Simulation summary

When a monoclinic Ba2Pd3PtTl2In2(100) slab (No. 6) is calculated with RPBE, the DFT-RPBE adsorption energy Ead of molecularly adsorbed CO2 is -0.72 eV.

When an orthorhombic Y-Pt-Cu-Au compound YPt3Cu6Au3(001) slab (No. 44) is calculated with RPBE, the DFT-RPBE adsorption energy Ead of molecularly adsorbed CO2 is -0.47 eV.

When a monoclinic Ca2CoAlCr2O8(011) slab (No. 14) is calculated with RPBE, the DFT-RPBE adsorption energy Ead of molecularly adsorbed CO2 is -0.25 eV.

When a perovskite InCrO3(121) slab is calculated with RPBE, the DFT-RPBE adsorption energy Ead of molecularly adsorbed CO2 is -0.08 eV.

We ran RPBE on the (111) surface of La2Pd6Cu (Fm-3m) and found that its DFT-RPBE adsorption energy Ead of molecularly adsorbed CO2 is -0.37 eV.